Ac4Se3SBr4 (I-42m); r²SCAN; density 6.107 g/cm3; average nearest-neighbor distance 3.137 angstrom; lattice parameter along the a axis 7.395 angstrom; lattice parameter c 14.88 angstrom; mean interatomic distance between sulfur and its 4 nearest neighbouring atoms 3.002 angstrom; mean interatomic distance between selenium and its 4 nearest neighbouring atoms 3.067 angstrom
TiCoRhCu (F-43m); r²SCAN; density 8.800 g/cm3; average nearest-neighbor distance 2.558 angstrom; lattice parameter along the a axis 5.908 angstrom; average Rh-site bond length (8 nearest neighbors) 2.558 angstrom